A two-dimensional structure of PtS2 (bilayer, one layer rotated by 180°, S over deeper-lying S) was studied in HSE06@PBE (remark: doubtful), where its ionization potential equals 6.26 eV.

FeCoNi2B4 (space group Pmm2) (1:1 superlattice) was studied in SevenNet-l3i5 (machine-learned potential), where its formation energy equals -0.30 eV per atom.

Within Stillinger-Weber (force field), ordered Hg0.5Zn0.5Se0.5S0.5 (space group R3m) (4:4 superlattice) is found to have a volume of 23.7 Å³ per atom.

Within LDA, PdIrCo4Pt2 (space group P2/c) (2 + 2 superlattice) is found to have a density of states within about 0.4 eV of the Fermi level of 1.252 states/eV per atom, a spin polarisation near the Fermi level of -41.51 % and a largest spin moment on one atom of 1.810 μB.

Eu2SeTe (space group P4/mmm) was studied in PBEsol, where its lattice constant a equals 4.373 Å, its lattice constant c equals 6.189 Å, its density equals 7.163 g/cm³, its mean distance to the nearest neighbour equals 3.092 Å and its mean distance from Se to its 6 nearest neighbours equals 3.093 Å.

Within PBE, MgZnSnSiO6 (space group R3) (1 + 1 superlattice) (remark: doubtful: it includes the strain energy of another functional's geometry) is found to have a formation energy of -2.01 eV per atom.

Within PBE, CoNiGe4 (space group P4/mmm) (remark: doubtful: it includes the strain energy of another functional's geometry) is found to have a formation energy of -0.14 eV per atom.

Within LDA, ZrSnS2Se2 (space group P2221) (2:2 superlattice) (remark: doubtful) is found to have a hole mass (harmonic mean over directions) of 1.487 m_e.